HSE06//r2SCAN+rVV10 predicts that the reaction H(surface) + 1/2 Cl2(g) → Cl(surface) + 1/2 H2(g) on H-terminated Ge(110) (one H per top Ge atom) with 4.4 H per nm² replaced by Cl (1.36 nm² slab cell) (remark: r2SCAN+rVV10 missed its lab check on metals) has a ΔEr averaged over coverage from 0 to this value of -1.43 eV.

r2SCAN+rVV10 predicts that the reaction H2S(g) → S(surface) + H2(g) on initially bare Ir(100), after adsorbing 3.4 S per nm² (1.18 nm² cell) (remark: this method missed its lab check) has a ΔEr averaged over coverage from 0 to this value of -3.04 eV.